- monoclinic CuSc2NpO8 [No. 12]: r2SCAN+U (remark: Its Cu is formally divalent, but has no moment here. Opposed spins weren't tried, and may lie lower and have a far wider gap, so this state and its values may be false) calculated direct gap Eg^dir 0.78 eV, calculated band gap including spin-orbit coupling 0.51 eV, calculated direct band gap with SOC 0.70 eV
- monoclinic C10H18O6 [No. 14]: hybrid DFT (HSE06) calculated direct gap Eg^dir 7.45 eV, calculated band gap including spin-orbit coupling 7.44 eV
- monoclinic FeMoF5 [No. 15]: hybrid DFT (HSE06) calculated direct gap Eg^dir 3.81 eV
- trigonal Ca3Te2Se [No. 164]: hybrid DFT (HSE06) calculated direct gap Eg^dir 3.35 eV, calculated band gap including spin-orbit coupling 1.98 eV, calculated direct band gap with SOC 3.11 eV
- Sc2TiVO6 [R3]: hybrid DFT (HSE06) calculated direct gap Eg^dir 1.99 eV
- orthorhombic Ag2OF [No. 74]: hybrid DFT (HSE06) calculated direct gap Eg^dir 1.10 eV
- orthorhombic magnesium orthoarsenate [No. 64]: hybrid DFT (HSE06) calculated direct gap Eg^dir 5.24 eV, calculated band gap including spin-orbit coupling 5.08 eV
- monoclinic C6H6BrCuNO4 [No. 14]: hybrid DFT (HSE06) calculated direct gap Eg^dir 3.48 eV
- Tl2CaGeCl6 [R-3]: hybrid DFT (HSE06) calculated direct gap Eg^dir 4.37 eV, calculated band gap including spin-orbit coupling 4.19 eV, calculated direct band gap with SOC 4.19 eV
- triclinic C16H16N2O3S [No. 2]: hybrid DFT (HSE06) calculated direct gap Eg^dir 3.32 eV, calculated band gap including spin-orbit coupling 3.32 eV
- monoclinic CsKGeSe2S [No. 12]: hybrid DFT (HSE06) calculated direct gap Eg^dir 2.57 eV, calculated band gap including spin-orbit coupling 2.47 eV
- monoclinic zinc tantalate [No. 12]: DFT (r2SCAN) calculated direct gap Eg^dir 4.51 eV, calculated band gap including spin-orbit coupling 4.41 eV; vs experimental value: ZnTa2O6 (Pbcn): band gap 4.36 eV
- CaCrO(AsO4) [P212121]: hybrid DFT (HSE06) calculated direct gap Eg^dir 3.64 eV
- monoclinic Ba2ZrTe4 [No. 11]: hybrid DFT (HSE06) calculated direct gap Eg^dir 1.97 eV, calculated band gap including spin-orbit coupling 1.89 eV, calculated direct band gap with SOC 1.89 eV
- monoclinic K2CeHo2S6 [No. 12]: hybrid DFT (HSE06) (remark: 4f levels left out) calculated direct gap Eg^dir 2.57 eV
- monoclinic K2La4Cu4S9 [No. 12]: hybrid DFT (HSE06) calculated direct gap Eg^dir 1.97 eV, calculated band gap including spin-orbit coupling 1.81 eV
- triclinic (N2)(AsF5) [No. 1]: hybrid DFT (HSE06) calculated direct gap Eg^dir 8.13 eV, calculated band gap including spin-orbit coupling 7.93 eV
- orthorhombic Hg4AsI5 [No. 64]: r2SCAN+rVV10 calculated direct gap Eg^dir 1.35 eV, calculated band gap including spin-orbit coupling 1.19 eV
- FrAmS2 [R-3m]: hybrid DFT (HSE06) calculated direct gap Eg^dir 1.95 eV
- C10H10N4O2 [P-1]: hybrid DFT (HSE06) calculated direct gap Eg^dir 3.22 eV, calculated band gap including spin-orbit coupling 3.18 eV
- orthorhombic K2LiZnBr5 [No. 36]: hybrid DFT (HSE06) calculated direct gap Eg^dir 4.18 eV, calculated band gap including spin-orbit coupling 4.11 eV
- trigonal PbCoRuO6 [No. 149]: hybrid DFT (HSE06) calculated direct gap Eg^dir 0.92 eV
- monazite-type calcium selenate: hybrid DFT (HSE06) calculated direct gap Eg^dir 5.85 eV, calculated band gap including spin-orbit coupling 5.85 eV
- LiLa2PuS5 [Cmc21]: hybrid DFT (HSE06) calculated direct gap Eg^dir 1.70 eV